Simulation summary

- HI adsorbed on OH-terminated amorphous HfO₂ (6.7 OH nm⁻²), not dissociated, surface concentration 0.84E14 cm-2: r²SCAN+rVV10 (remark: one small patch, and a learned potential made the glass; at best metastable, as a reacted form is lower in r2SCAN+rVV10) distortion energy of the surface on adsorption 0.02 eV, adsorbate contribution to the deformation energy 0.00 eV, interaction energy of adsorbate and substrate frozen in their adsorbed geometries -0.56 eV, nonlocal dispersion contribution to the adsorption energy -0.27 eV, adsorption-induced change in zero-point energy 0.03 eV, maximum harmonic frequency of the adsorbate 2266 1/cm